First-principles data

| crystal | system | functional | remark | removal energy at the easiest site found, with any ligands taken from the surface [eV] |
|---|---|---|---|---|
| Si(111):H with one H on every top-layer Si atom, after uptake of 5.2 HCl per nm² | removal of one surface atom as SiCl2(g), 1.15 nm² surface cell | r2SCAN+rVV10 | not checked against measurements; a rebuilt layer, which a real surface needn't reach; an upper bound | 1.96 |
| initially bare Cu(111), after adsorbing 1.5 Cl per nm² | removal of one surface atom as CuCl(g), 0.66 nm² cell | rev-vdW-DF2//r2SCAN+rVV10 | not checked against measurements; an upper bound | 3.95 |
| F-adsorbed InP(110) (θ = 4.1 F/nm², initially adsorbate-free surface) | removal of one surface atom as In(g), 1.47 nm² surface cell | r2SCAN+rVV10 | not checked against measurements; a rebuilt layer, which a real surface needn't reach; an upper bound | 5.21 |
| surface obtained by adsorbing 7.5 HCl per nm² on bare a-HfO₂ | removal of one surface atom as HfCl4(g), 1.20 nm² surface cell | rev-vdW-DF2//r2SCAN+rVV10 | not checked against measurements; a rebuilt layer, which a real surface needn't reach; an upper bound; one patch of a glass that a learned potential made | 0.93 |
| initially bare Ge(100), with buckled dimers (p(2×2)), after adsorbing 12.5 F per nm² | removal of one surface atom as GeF4(g), 1.28 nm² cell | HSE06//r2SCAN+rVV10 | not checked against measurements; a rebuilt layer, which a real surface needn't reach; an upper bound | 1.51 |
| initially bare rutile TiO2(110), after adsorbing 1.7 HF per nm² | removal of one surface atom as H2O(g), 1.15 nm² cell | RPBE//r2SCAN+rVV10 | not checked against measurements; a rebuilt layer, which a real surface needn't reach; an upper bound; sensitive to the slab's thickness | 0.47 |
| initially bare Al(110), after adsorbing 26.7 F per nm² | removal of one surface atom as AlF3(g), 0.90 nm² cell | RPBE//r2SCAN+rVV10 | not checked against measurements; a rebuilt layer, which a real surface needn't reach; an upper bound | 1.88 |
| rearranged bare (0001) surface of β-Si₃N₄ after chlorine replaces 4.0 nitrogen atoms per square nanometer in a ratio of 3 Cl to one N | removal of one surface atom as SiCl4(g), 1.50 nm² surface cell | HSE06//r2SCAN+rVV10 | not checked against measurements; a rebuilt layer, which a real surface needn't reach; an upper bound | 1.98 |
| Br-covered Ru(0001) at a coverage of 5.3 Br atoms/nm², starting from the clean surface | removal of one surface atom as RuBr3(g), 0.76 nm² surface cell | r2SCAN+rVV10 | not checked against measurements; an upper bound | 10.39 |
| Si₀.₅Ge₀.₅(100)-(2×1), with one H on each dimer atom, after replacing 1.6 H per nm² by Cl | removal of one surface atom as SiCl(g), 1.23 nm² surface cell | RPBE//r2SCAN+rVV10 | not checked against measurements; an upper bound; one random arrangement of the alloy | 4.53 |